{"compound": "V_O–N complex near the interface of SiO2 with Si(001), model 3", "system": "d_int = 1.8 Å (in a-SiO2, from interface #1)", "method": "HISS", "remark": "one site in one model; one charge is only metastable; includes a wider rearrangement of the stack; the defect moves or rebonds away from this site; its depth differs with its charge; the same calculation in HSE06 missed its lab check", "(0/-1) charge transition level above the Si VBM [eV]": 1.49}
{"compound": "O interstitial near the interfaces of HfO2 on SiO2 on Si(001)", "system": "0.1 Å into the amorphous SiO2 from interface 2, the first interface of SiO2 with HfO2, bonded to 1 Hf + 1 O + 1 Si at charge 0, bonded to 1 Hf + 1 Si at charge -2", "method": "DFT-HSE06", "remark": "one site in one model; one charge is only metastable; its depth differs with its charge; this method missed its lab check", "(0/-1) charge transition level above the Si VBM [eV]": -0.43, "(0/-1) charge transition level below the CBM of Si [eV]": 1.56, "E(0/-1) − EV, with EV of amorphous SiO2 [eV]": 3.08, "trap depth below the conduction band of amorphous SiO2, 0/-1 transition [eV]": 4.39, "E(0/-1) − EV, with EV of amorphous HfO2 [eV]": 2.77, "trap depth below the conduction band of amorphous HfO2, 0/-1 transition [eV]": 2.79}
{"compound": "missing Si atom close to the Si4O5N2/Si(001) heterointerface", "system": "in the silicon, 1.0 Å away from interface 1", "method": "DFT-HSE06", "remark": "one site in one model; one charge is only metastable; a nearby site is lower; a lower state of another sort isn't counted; this method missed its lab check", "(0/-1) charge transition level above the Si VBM [eV]": 1.36, "(-1/-2) charge transition level above the Si VBM [eV]": 1.44}
{"compound": "N-vacancy defect near the interface between Si3N4 and Si(111)", "system": "5.4 Å deep in the a-Si3N4 layer measured from interface 1, bonded to 3 Si", "method": "TASK", "remark": "one site in one model; one charge is only metastable; the defect moves or rebonds away from this site; the same calculation in HSE06 missed its lab check", "(0/-1) charge transition level above the Si VBM [eV]": -0.69}
{"compound": "O vacancy near the interface of Hf0.5Zr0.5O2/SiO2 on the Si(001) substrate", "system": "first SiO2/Hf0.5Zr0.5O2 interface (no. 2), 0.9 Å into the amorphous SiO2, site bonded to 1 Si + 1 Zr", "method": "DFT-HSE06", "remark": "one site in one model; one charge is only metastable; includes a wider rearrangement of the stack; this method missed its lab check", "(+2/0) charge transition level above the Si VBM [eV]": 1.79, "(+2/0) charge transition level below the CBM of Si [eV]": -0.67, "E(+2/0) − EV, with EV of amorphous SiO2 [eV]": 5.34, "trap depth below the conduction band of amorphous SiO2, +2/0 transition [eV]": 2.13, "E(+2/0) − EV, with EV of amorphous Hf0.5Zr0.5O2 [eV]": 4.90, "trap depth below the conduction band of amorphous Hf0.5Zr0.5O2, +2/0 transition [eV]": 0.41}
{"compound": "B on Si's site near the interface of HfO2 on Si(001)", "system": "0.0 Å into the amorphous HfO2 from interface 1, the upper (001) face of Si against HfO2", "method": "TASK", "remark": "one site in one model; a metastable level in HSE06; the same calculation in HSE06 missed its lab check", "(0/-1) charge transition level above the Si VBM [eV]": 0.18}
{"compound": "an O vacancy near the interface of ZrO2/SiO2 on Si(001)", "system": "0.8 Å into the amorphous SiO2 from interface 3, the second interface of SiO2 with ZrO2, at a site bonded to 1 Si + 2 Zr", "method": "DFT-r2SCAN", "remark": "one site in one model; a metastable level in HSE06; not converged with the cell's size; the same calculation in HSE06 missed its lab check", "(+2/+1) charge transition level above the Si VBM [eV]": 0.10}
{"compound": "missing Si atom close to the Si2N2O/Si(001) heterointerface", "system": "Δz = 9.0 Å into Si from interface 2, site with coordination 4 (all Si)", "method": "TASK", "remark": "one site in one model; the defect moves or rebonds away from this site; the same calculation in HSE06 missed its lab check", "(-1/-2) charge transition level above the Si VBM [eV]": 0.78}
{"compound": "O interstitial close to the Si(001)/Al2O3 interface", "system": "0.6 Å into the Si from interface 2, the lower (001) face of Si against Al2O3, bonded to 2 Si at charge 0, bonded to 2 Al at charge -2", "method": "DFT-r2SCAN", "remark": "one site in one model; a metastable level in HSE06; not converged with the cell's size; its depth differs with its charge; the same calculation in HSE06 missed its lab check", "(-1/-2) charge transition level above the Si VBM [eV]": 0.40}